Crystal, System, Functional, Remark, Insertion energy of the intact molecule from the gas phase to a site beside the bond in the empty glass [eV]
amorphous-phase InGaZnO4, "reaction Zn-O + H2S → Zn-SH + H-O of one molecule with one Zn-O bond, at one 1.97 Å bond picked for a low transition state and for a low product, with the attacked Zn bonded to 4 O, and the leaving O to 2 Zn and 2 In at angles of 84°, 113° and 166° to the bond", rev-vdW-DF2 on r2SCAN+rVV10 geometries, not checked against measurements; a learned potential made the glass; other bonds change too; the search is unsure in glasses with a metal, 1.19
Si32P4O74 model of phosphosilicate glass with one phosphorus atom per eight silicon atoms, "reaction Si-O + H2S → Si-SH + H-O of one molecule with one Si-O bond, breaking one 1.63 Å bond, chosen for its low saddle-point energy, between an attacked Si with 4 O ligands and a leaving O linking 2 Si at an angle of 127°", r2SCAN on r2SCAN+rVV10 geometries, not checked against measurements; the glass is a bond-switching model, -0.02
amorphous Al3O3N, "reaction Al-N + NH3 → Al-NH2 + H-N of one molecule with one Al-N bond, at one 2.04 Å bond picked for a low transition state, with the attacked Al bonded to 1 O and 3 N, and the leaving N to 4 Al at angles of 107°, 110° and 112° to the bond", rev-vdW-DF2 on r2SCAN+rVV10 geometries, not checked against measurements; a learned potential made the glass; other bonds change too; the search is unsure in glasses with a metal, 1.29
"a-SiC:H (42 at.% H, Si40C44H60)", "reaction Si-H + HBr → Si-Br + H2 of one molecule with one Si-H bond, for one typical Si–H bond of length 1.49 Å, with Si bound to 2 H and 2 C and the departing H bound to 1 Si", r2SCAN on r2SCAN+rVV10 geometries, not checked against measurements; the glass is a bond-switching model, 0.75
amorphous-phase GeO2, "reaction Ge-O + HBr → Ge-Br + H-O of one molecule with one Ge-O bond, attack at the Ge of one GeO4 unit, 1.74 Å bond taken as typical, leaving O shared by 2 Ge with a bridging angle of 127°", PBE0-D3(BJ) on r2SCAN+rVV10 geometries, not checked against measurements; a learned potential made the glass, -0.47
a-Si:H supercell of composition H12Si108 (hydrogen atomic fraction 10%), "reaction Si-H + CH3OH → Si-OCH3 + H2 of one molecule with one Si-H bond, for a typical Si–H bond of 1.5 Å, d(Si–H) = 1.50 Å and d(Si–Si) = 2.38, 2.39, 2.41 Å at the attacked Si, departing H coordinated to 1 Si", r2SCAN on r2SCAN+rVV10 geometries, not checked against measurements; a learned potential made the glass; some cells of the glass have a lower form, 0.19
a-SiOCN containing 11 at.% H (Si40O40N18C10H14 cell), "reaction Si-O + HBr → Si-Br + H-O of one molecule with one Si-O bond, breaking one 1.63 Å bond, chosen for its low saddle-point energy, between an attacked Si with 4 O ligands and a leaving O linking 2 Si at an angle of 144°", PBE0-D3(BJ) on r2SCAN+rVV10 geometries, not checked against measurements; the glass is a bond-switching model, -0.65
SiO2 glass with six Si atoms per OH group (represented by Si36O75H6), "reaction Si-OH + HBr → Si-Br + H2O of one molecule with one Si-OH bond, for cleavage of one typical Si–O bond of length 1.61 Å, Si center bound to 4 O, departing O bound to 1 H and 1 Si, Si–O–H angle 120°", PBE0-D3(BJ) on r2SCAN+rVV10 geometries, not checked against measurements; the glass is a bond-switching model, 0.82
amorphous-phase As2Se3, "reaction As-Se + H2 → As-H + H-Se of one molecule with one As-Se bond, at one 2.46 Å bond picked as typical, with the attacked As bonded to 3 Se, and the leaving Se to 1 Se and 1 As at an angle of 108° to the bond", PBE0-D3(BJ) on r2SCAN+rVV10 geometries, not checked against measurements; a learned potential made the glass, 0.38
amorphous-phase GeSe, "reaction Ge-Ge + CH3OH → Ge-OCH3 + H-Ge of one molecule with one Ge-Ge bond, reacting bond 2.52 Å, picked for a low TS and a low product, attacked Ge CN = 3 Se + 1 Ge, leaving Ge CN = 2 Se + 2 Ge, angles to the bond 96°/102°/140°", r2SCAN+rVV10, not checked against measurements; a learned potential made the glass, -0.04
amorphous MgSiO3, "reaction Si-O + H2 → Si-H + H-O of one molecule with one Si-O bond, at one 1.65 Å bond picked for a low transition state, with the attacked Si bonded to 4 O, and the leaving O to 1 Si and 2 Mg at angles of 93° and 113° to the bond", rev-vdW-DF2 on r2SCAN+rVV10 geometries, not checked against measurements; a learned potential made the glass; the search is unsure in glasses with a metal, 0.17
amorphous HfAl2O5, "reaction Al-O + H2 → Al-H + H-O of one molecule with one Al-O bond, at one 1.66 Å bond picked for a low transition state, with the attacked Al bonded to 4 O, and the leaving O to 2 Al at an angle of 139° to the bond", PBE0-D3(BJ) on r2SCAN+rVV10 geometries, not checked against measurements; a learned potential made the glass; other bonds change too; the search is unsure in glasses with a metal, 0.45
amorphous-phase La2Si2O7, "reaction Si-O + HCl → Si-Cl + H-O of one molecule with one Si-O bond, one typical bond, r(Si–O) = 1.69 Å, CN(attacked Si) = 4 O, CN(leaving O) = 2 Si + 1 La, θ at O = 90°, 135° relative to the bond", r2SCAN on r2SCAN+rVV10 geometries, not checked against measurements; a learned potential made the glass; other bonds change too; the search is unsure in glasses with a metal; includes a lasting rearrangement of the glass, 3.51
a-SiBCN containing 8 at.% H (Si28B24N54C8H10 cell), "reaction Si-N + HBr → Si-Br + H-N of one molecule with one Si-N bond, one representative 1.67 Å bond, attacked Si coordinated by 3 N and 1 C, leaving N by 3 Si at 124° and 140° to that bond", rev-vdW-DF2 on r2SCAN+rVV10 geometries, not checked against measurements; the glass is a bond-switching model; other bonds change too; this glass's gap and easiest reactions may be those of defects, 6.18
amorphous-phase LaAlO3, "reaction Al-O + CH3OH → Al-OCH3 + H-O of one molecule with one Al-O bond, for one 1.72 Å Al–O bond chosen for a low-energy transition state, attacked Al bonded to 4 O, leaving O bonded to 1 Al and 2 La at 103° and 143° to that bond", r2SCAN+rVV10, not checked against measurements; a learned potential made the glass; other bonds change too; the search is unsure in glasses with a metal, 0.11
amorphous-phase SnO2, "reaction Sn-O + CH3OH → Sn-OCH3 + H-O of one molecule with one Sn-O bond, one 2.09 Å bond screened for low product energy, nearest neighbours 6 O for the attacked Sn and 3 Sn for the leaving O, whose remaining bonds lie 106° and 124° from this one", PBE0-D3(BJ) on r2SCAN+rVV10 geometries, not checked against measurements; a learned potential made the glass; other bonds change too; the search is unsure in glasses with a metal, 0.45